PBEsol gives Au5Ga (R32) (+2% biaxial strain in the (11-20) plane, other dimensions held) (remark: doubtful) an elastic strain energy of 12.60 meV atom⁻¹.

r2SCAN predicts that KSrCO₃F (P6̄m2) (uniaxial strain ε = +1.5% along [0001]) has an elastic strain energy of 1.095 meV atom⁻¹ and a longitudinal stress in uniaxial tension (+) or compression (−) of 1.422 GPa.

MACE-MPA-0 (machine-learned potential) gives willemite-II trisilicon tetranitride (uniaxial strain ε = -1.5% along [001]) an elastic strain energy of 1.714 meV atom⁻¹ and a longitudinal stress in uniaxial tension (+) or compression (−) of -3.711 GPa.

MACE-MPA-0 (machine-learned potential) predicts that MgTiCo₆C₂ (P4/mmm) (uniaxial strain ε = +2% along [100]) has an elastic strain energy of 3.819 meV atom⁻¹ and a longitudinal stress in uniaxial tension (+) or compression (−) of 5.707 GPa.

Tersoff (force field) gives Si₃Ge₅ (Pm) (+2% equibiaxial strain in (010), other strain components zero) an elastic strain energy of 10.64 meV atom⁻¹ and an average in-plane stress (tensile positive) of 3.777 GPa.

PBE+D3(BJ) gives GaAlAsSb (R3m) (+2% biaxial strain parallel to (0001)) an elastic strain energy of 8.390 meV atom⁻¹ and an average in-plane stress (tensile positive) of 2.558 GPa.

PET-MAD-S 1.6 (machine-learned potential) gives hcp iridium (-2% biaxial strain parallel to (0001)) an elastic strain energy of 21.56 meV atom⁻¹ and an average in-plane stress (tensile positive) of -12.85 GPa.

SevenNet-l3i5 (machine-learned potential) predicts that La₂TiFeO₆ (R3̄) (+2% equibiaxial strain in (0001), other strain components zero) has an elastic strain energy of 10.11 meV atom⁻¹ and an average in-plane stress (tensile positive) of 6.099 GPa.

MEAM (force field) gives Pt₂Cu₃ (R3̄m) (+1% biaxial strain parallel to (112̄0)) an elastic strain energy of 2.110 meV atom⁻¹ and an average in-plane stress (tensile positive) of 2.501 GPa.

PET-MAD-S 1.6 (machine-learned potential) predicts that Pd₂SiGe (P2₁) (uniaxial strain ε = -2% along [010]) has an elastic strain energy of 2.340 meV atom⁻¹ and a longitudinal stress in uniaxial tension (+) or compression (−) of -2.514 GPa.

LDA predicts that Al₂PSb (R3m) (-0.5% biaxial strain parallel to (0001)) has an elastic strain energy of 0.544 meV atom⁻¹ and an average in-plane stress (tensile positive) of -0.745 GPa.

rigid-ion Morse (force field) predicts that MgZnGeO₄ (Imma) (uniaxial strain ε = +1% along [100]) has an elastic strain energy of 0.851 meV atom⁻¹ and a longitudinal stress in uniaxial tension (+) or compression (−) of 2.620 GPa.

PET-OMat-S (machine-learned potential) predicts that IrCu (P-6m2) (+2.25% biaxial strain in the (0001) plane) has an elastic strain energy of 19.20 meV atom⁻¹ and an average in-plane stress (tensile positive) of 9.643 GPa.

PBE predicts that In₇AlN₈ (Pm) (+1% equibiaxial strain in (001), other strain components zero) has an elastic strain energy of 2.634 meV atom⁻¹ and an average in-plane stress (tensile positive) of 2.906 GPa.

CHGNet 0.3.0+D3(BJ) (machine-learned potential) predicts that ice VIII (dihydrogen monoxide) (I4₁/amd) (+1% equibiaxial strain in (001), other strain components zero) has an elastic strain energy of 0.276 meV atom⁻¹ and an average in-plane stress (tensile positive) of 0.690 GPa.

PET-OMAD-S (machine-learned potential) gives HfNbO4 (P-4m2) (+2.4% uniaxial strain along [001]) an elastic strain energy of 4.931 meV atom⁻¹ and a longitudinal stress in uniaxial tension (+) or compression (−) of 5.969 GPa.

PET-OMat-S+D3(BJ) (machine-learned potential) predicts that Se (elemental selenium) (P3₁21) (under +1.5% shear between [112̄0] and [11̄00]) has an elastic strain energy of 0.201 meV atom⁻¹ and a shear stress component of 0.175 GPa.

PBE+D3(BJ) predicts that HfF2I2 (Cmmm) (+0.8% uniaxial strain along [100]) has an elastic strain energy of 0.719 meV atom⁻¹ and a longitudinal stress in uniaxial tension (+) or compression (−) of 1.058 GPa.

PBEsol gives NaYAsBr (P4/mmm) (-3% biaxial strain parallel to (001)) an elastic strain energy of 24.49 meV atom⁻¹ and an average in-plane stress (tensile positive) of -5.671 GPa.

BLYP predicts that Si₇C₃ (R3m) (+1.5% equibiaxial strain in (0001), other strain components zero) (remark: doubtful) has an elastic strain energy of 4.118 meV atom⁻¹.

EAM (force field) gives Ta2WMo2 (Fmmm) (+0.8% uniaxial strain along [001]) an elastic strain energy of 0.911 meV atom⁻¹ and a longitudinal stress in uniaxial tension (+) or compression (−) of 2.230 GPa.

PET-OMat-S (machine-learned potential) gives GeSi₃O₈ (P2/m) (uniaxial strain ε = -1.6% along [100]) an elastic strain energy of 1.999 meV atom⁻¹ and a longitudinal stress in uniaxial tension (+) or compression (−) of -4.763 GPa.

PET-MAD-S 1.6 (machine-learned potential) predicts that InLiO (P4/mmm) (+1.6% biaxial strain in the (110) plane) has an elastic strain energy of 6.428 meV atom⁻¹ and an average in-plane stress (tensile positive) of 4.334 GPa.

PBE+D3(BJ) predicts that hexagonal lanthanum(III) oxide (P3̄m1) (-2.4% biaxial strain parallel to (0001)) has an elastic strain energy of 14.52 meV atom⁻¹ and an average in-plane stress (tensile positive) of -6.030 GPa.